DFT results

[rev-vdW-DF2//r2SCAN+rVV10] clean W(110) surface, reaction MoCl5 → MoCl5* (between the inhibitors) at a full inhibitor layer of pinacolborane (bound by HBpin → BC6H12O2* + ½ H2; 2.7 per nm²), 1.48 nm² cell (remark: not checked against measurements; the inhibitors move aside, over an unknown barrier): reaction energy from the separated reactants to the adsorbed products = -3.10 eV
[transition-state theory on r2SCAN+rVV10] bare TiN(100), reaction [C4H9S]* + Mo(CO)6 → [C4H9S]Mo(CO)5* + CO at a full inhibitor layer of butanethiol (bound by BuSH → C4H9S* + ½ H2; 5.6 per nm²), 1.78 nm² cell, gas at 10 Pa (remark: not checked against measurements; from a constrained structure, not a true saddle; its electronic state is in doubt; the final products' energy is unknown; the reference layer relaxed to a lower form; with estimated vibrations): log10 of the net turnover frequency in s⁻¹ at 150 °C, neglecting competing reactions = -58.4, log10 of the net turnover frequency in s⁻¹ at 250 °C, neglecting competing reactions = -47.6, log10 of the net turnover frequency in s⁻¹ at 350 °C, neglecting competing reactions = -40.3
[transition-state theory on r2SCAN+rVV10] methylated amorphous SiO2 as a model for SiOCH, with 2.8 Si–CH3 nm⁻² and 1.4 OH nm⁻², dicarbonyl(cyclopentadienyl)cobalt adsorbed on a full inhibitor layer of acetic acid (bound by AcOH + OH* → C2H3O2* + H2O; 0.7 per nm²), 1.45 nm² cell, gas at 10 Pa (remark: not checked against measurements; one patch of a glass that a learned potential made; the slab may have a lower form; with estimated vibrations): lg θ_eq for molecular adsorption at 250 °C, with no reactions considered = -7.0
[transition-state theory on ωB97M-V//r2SCAN+rVV10] amorphous HfO2 film surface with an areal OH density of 6.7/nm², SiH3Cl adsorbed, 1.19 nm² cell (remark: not checked against measurements; one patch of a glass that a learned potential made): Arrhenius activation energy of molecular desorption at 250 °C = 0.53 eV, log10 of the molecular desorption rate constant in s⁻¹ at 150 °C = 10.9, log10 of the molecular desorption rate constant in s⁻¹ at 250 °C = 12.1, log10 of the molecular desorption rate constant in s⁻¹ at 350 °C = 12.9